{"compound": "SrRh2Sn2", "space_group": "I4/mmm, tetragonal", "method": "r²SCAN", "unscreened free-carrier plasma energy ħω_p [eV]": 3.87, "minimum unscreened ħω_p over polarizations [eV]": 3.41, "lowest plasmon excitation energy [eV]": 12.18, "Q_LSP (−ε′/ε″) at 633 nm": 0.02, "absorptance averaged over the solar spectrum in the opaque limit [%]": 46, "visible transmittance T_vis at a film thickness of 10 nm [%]": 33}
{"compound": "La5Ru2Au", "space_group": "I4/mcm, tetragonal", "method": "r²SCAN", "unscreened free-carrier plasma energy ħω_p [eV]": 2.54, "minimum unscreened ħω_p over polarizations [eV]": 2.41, "lowest plasmon excitation energy [eV]": 10.83, "Q_LSP (−ε′/ε″) at 633 nm": 0.31, "absorptance averaged over the solar spectrum in the opaque limit [%]": 37, "visible transmittance T_vis at a film thickness of 10 nm [%]": 21}
{"compound": "PdAu6Zn2", "space_group": "C2/m, monoclinic", "method": "r²SCAN", "unscreened free-carrier plasma energy ħω_p [eV]": 6.83, "minimum unscreened ħω_p over polarizations [eV]": 6.25, "Q_LSP (−ε′/ε″) at 633 nm": 1.6, "absorptance averaged over the solar spectrum in the opaque limit [%]": 25, "visible transmittance T_vis at a film thickness of 10 nm [%]": 40, "spectral width of the hyperbolic regime [eV]": 0.00}
{"compound": "Pd3Al", "space_group": "I4/mcm, tetragonal", "method": "r²SCAN", "unscreened free-carrier plasma energy ħω_p [eV]": 4.79, "minimum unscreened ħω_p over polarizations [eV]": 4.66, "Q_LSP (−ε′/ε″) at 633 nm": 0.14, "absorptance averaged over the solar spectrum in the opaque limit [%]": 38, "visible transmittance T_vis at a film thickness of 10 nm [%]": 19, "spectral width of the hyperbolic regime [eV]": 0.00}